According to HSE06, the (110) YbAu2 surface (I4/mmm) (7.8 Å film) (remark: doubtful) has a mean density of states in a window of roughly ±0.2 eV centred on E_F of 0.273 states/eV per atom.

At the PBEsol level, CoGaGe (P4/nmm) shows a mean density of states in a window of roughly ±0.2 eV centred on E_F of 0.411 states/eV per atom, a spin polarization near the Fermi level of 23.88 % and a largest local magnetic moment (spin contribution) of 0.510 μB.

At the PBEsol level, the (110) Sr4ZnIn3 surface (P4/mmm) (8.3 Å film) (remark: doubtful) shows a mean density of states in a window of roughly ±0.2 eV centred on E_F of 0.848 states/eV per atom.

At the r²SCAN level, Y5AuCu4 (P4/mmm) shows a mean density of states in a window of roughly ±0.2 eV centred on E_F of 0.575 states/eV per atom.

At the LDA level, IrRhAl2 (Fm-3m) shows a mean density of states in a window of roughly ±0.2 eV centred on E_F of 0.340 states/eV per atom and a mean Fermi speed of 4.412 10⁵ m/s.

At the HSE06+D3(BJ) level, a freestanding sheet of InSb2Se (R3m) (2 layers) shows a mean density of states in a window of roughly ±0.2 eV centred on E_F of 0.328 states/eV per atom.

At the HSE06 level, the (100) Sc4TiN4 surface (I4/m) (7.0 Å film) shows a mean density of states in a window of roughly ±0.2 eV centred on E_F of 0.405 states/eV per atom.

According to MGGAC, the (110) surface of Bi2Pd (Fm-3m) (11.9 Å film) has a mean density of states in a window of roughly ±0.2 eV centred on E_F of 0.368 states/eV per atom.

At the SOGGA level, a (110) film of NbAu2Ag (about 8 Å thick, with Zn for the outermost Ag) (remark: doubtful) shows a mean density of states in a window of roughly ±0.2 eV centred on E_F of 0.829 states/eV per atom.

According to HSE06, the (110) surface of CoAu5 (P4/mmm) (8.1 Å film) (remark: doubtful: the cells may be in different spin or electronic states, so their differences needn't come from the stated change) has a mean density of states in a window of roughly ±0.2 eV centred on E_F of 0.291 states/eV per atom, a spin polarization near the Fermi level of -9.74 % and a largest local magnetic moment (spin contribution) of 2.069 μB.

According to LDA, MgNi2Si2 (I4/mmm) has a mean density of states in a window of roughly ±0.2 eV centred on E_F of 0.499 states/eV per atom.

According to r²SCAN, the (001) MgZn2 surface (C2/c) (12.1 Å film) has a mean density of states in a window of roughly ±0.2 eV centred on E_F of 0.254 states/eV per atom.

At the r²SCAN level, Pd2AuSn4 (C2/m) shows a mean density of states in a window of roughly ±0.2 eV centred on E_F of 0.347 states/eV per atom.

At the r2SCAN+SOC level, the (010) Ti3AuAl2 surface (Cmmm) (11.7 Å film) shows a mean density of states in a window of roughly ±0.2 eV centred on E_F of 1.148 states/eV per atom.

According to PBEsol, GaAl3N3As (P3m1) has a mean density of states in a window of roughly ±0.2 eV centred on E_F of 0.140 states/eV per atom.

According to PBEsol, a (110) thin film of Ti3Sn (about 10 Å thick, with Pb for the outermost Sn) has a mean density of states in a window of roughly ±0.2 eV centred on E_F of 1.307 states/eV per atom, a spin polarization near the Fermi level of 1.38 % and a largest local magnetic moment (spin contribution) of 0.685 μB.

According to optB88-vdW, a (001) thin film of Rh4Pd (about 14 Å thick ({110} on the underlying cubic axes), with Pt for the outermost Rh) has a mean density of states in a window of roughly ±0.2 eV centred on E_F of 1.714 states/eV per atom.

According to MVS, the (100) CaNbBi2O8 surface (Cmmm) (10.4 Å film) has a mean density of states in a window of roughly ±0.2 eV centred on E_F of 0.113 states/eV per atom.

At the r²SCAN level, the (100) surface of Re3Ru (Imm2) (6.8 Å film) shows a mean density of states in a window of roughly ±0.2 eV centred on E_F of 0.627 states/eV per atom.

According to mBEEF, the (001) Sc3SiSe surface (P2_1/m) (15.1 Å film) has a mean density of states in a window of roughly ±0.2 eV centred on E_F of 0.574 states/eV per atom.

According to HSE06, the (110) Ti2Ni3Si4 surface (Cmce) (7.0 Å film) has a mean density of states in a window of roughly ±0.2 eV centred on E_F of 0.299 states/eV per atom.

According to PBEsol, a (110) thin film of AuAg4 (about 9 Å thick ({210} on the underlying cubic axes), with In for the outermost Ag) (remark: doubtful) has a mean density of states in a window of roughly ±0.2 eV centred on E_F of 0.373 states/eV per atom.

According to r²SCAN, the (10-10) surface of Zr3PtPd2Al3 (P-62m) (17.9 Å film) has a mean density of states in a window of roughly ±0.2 eV centred on E_F of 0.645 states/eV per atom.

According to r2SCAN+SOC, the (111) L12 NbRh3 surface (4.4 Å film) has a mean density of states in a window of roughly ±0.2 eV centred on E_F of 1.056 states/eV per atom.

At the HSE06 level, a (10-10) thin film of RhIn2 (about 13 Å thick, with Ga for the outermost In) shows a mean density of states in a window of roughly ±0.2 eV centred on E_F of 0.364 states/eV per atom.

According to HISS, the (10-10) Ca2Cu3Ga surface (P6_3/mmc) (9.2 Å film) has a mean density of states in a window of roughly ±0.2 eV centred on E_F of 0.383 states/eV per atom.

At the PBEsol level, the (110) surface of Zr3Ti2Zn (P4/mmm) (6.4 Å film) (remark: doubtful) shows a mean density of states in a window of roughly ±0.2 eV centred on E_F of 1.522 states/eV per atom.

At the r²SCAN level, the (110) surface of MgNi2H3 (Cmce) (4.0 Å film) shows a mean density of states in a window of roughly ±0.2 eV centred on E_F of 0.304 states/eV per atom.

At the r²SCAN level, the (10-10) Ca2Zn3Al surface (P6_3/mmc) (4.8 Å film) (remark: doubtful) shows a mean density of states in a window of roughly ±0.2 eV centred on E_F of 0.682 states/eV per atom.

According to v2-sregTM, a (110) thin film of MgY2Au (about 8 Å thick) has a mean density of states in a window of roughly ±0.2 eV centred on E_F of 1.043 states/eV per atom.

At the AM05 level, a (001) thin film of NbNi2 (about 11 Å thick (on the ordered crystal's own axes)) shows a mean density of states in a window of roughly ±0.2 eV centred on E_F of 0.675 states/eV per atom.

According to HSE06, the (110) InGa2Sb3 surface (C222_1) (12.0 Å film) has a mean density of states in a window of roughly ±0.2 eV centred on E_F of 0.338 states/eV per atom.